Simulation summary

Compound, Symmetry, Functional, Result
Y₂Cu₂O₅, Pnma, r2SCAN, shear modulus μ 52.5 GPa; E 137 GPa; Poisson ratio (ν) 0.31; D_calc 5.17 g/cc; bulk modulus B 114 GPa; AU 0.34
Ca₃Ni₆PdPt₂, R3̄m, r2SCAN, magnetic moment per atom 0.3 Bohr magnetons per atom
Sr3Ga2Al4, P-6m2, r2SCAN, mean Bader atomic volume of strontium 21.3 Å³; mean Bader atomic volume of gallium 33.8 Å³; mean Bader atomic volume of aluminum 28.5 Å³
Rb₂MnI₂Cl₄, I4/mmm, r2SCAN+U+rVV10, mean atomic spin moment of manganese including its induced spin density 3 μB